| compound | space group | system | functional | remark | result |
|---|---|---|---|---|---|
| (110)-oriented C11b WSi2 surface | - | 15.9 Å thin film | r2SCAN+SOC | - | density of states within about 0.2 eV of the Fermi energy 0.332 states/eV per atom |
| FeB-type HfSi | Pnma | Hf-site Nb (NbHf), x_Nb = 6.25% | DFT-PBEsol | - | density of states within about 0.4 eV of the Fermi energy 0.294 states/eV per atom |
| orthorhombic TiZrSi2 | Pmn2_1 | - | DFT (LDA) | - | density of states within about 0.2 eV of the Fermi energy 0.304 states/eV per atom |
| tetragonal HgZnS2 | P-4m2 | - | MS2 | - | calculated E_gap 0.87 eV |
| marcasite FeS2 | - | - | WC | - | calculated largest energy gap near the Fermi level 0.783 eV; calculated gap between the highest occupied and lowest unoccupied levels 0.783 eV |
| rammelsbergite (NiAs2) | Pnnm | (100) surface plane, 7.1 Å thin film | DFT-PBE | doubtful: it includes the strain energy of another functional's geometry | surface energy 1.19 J/m² |
| orthorhombic NiFe2Co3P4 | Pmm2 | - | DFT (LDA) | - | magnetic moment per atom 0.21 Bohr magnetons per atom |
| rhombohedral TiAu2MgGe2 | R3m | Ge-site Sb (SbGe) (4-fold site), x_Sb = 12.5% | DFT-PBEsol | - | a-axis lattice constant 4.300 angstrom; c 21.52 angstrom; mean dopant-site bond length (CN = 4) 2.714 angstrom; relative change in volume per atom 1.865 % |